Calculated properties

formula  case  functional  remark  result
(101) surface of α-cristobalite SiO$_2$ with a single-silanol density of 4.9 nm⁻²  surface O atom (bonded to H and Si, and to Ta of the adsorbate; donating an H bond to O; 0.2 Å below the adsorbate-free surface's top heavy atom) beside intact adsorbed TaCl5, at a coverage of 0.61/nm²  r2SCAN+rVV10  -  bond length O-H 0.99 Å; bond length O-Si 1.68 Å; bond length O-Ta (to the adsorbate) 2.27 Å; hydrogen-bond length from H to its acceptor (donated to O) 1.94 Å
Al$_2$O$_3$ (amorphous, 7.2 surface OH per nm²)  surface O atom (bonded to H and Al, and to Ta of the adsorbate; 0.6 Å below the adsorbate-free surface's top heavy atom) beside reacted Ta(NMe2)5 (turned into C10H31N5Ta (with H from the slab, on O)), at a coverage of 0.45/nm²  r2SCAN+rVV10  one small patch, and a learned potential made the glass; the surface is metastable, as it has a lower form; other products may be lower  bond length O-H 0.97 Å; bond length O-Al 1.93 Å; bond length O-Ta (to the adsorbate) 2.19 Å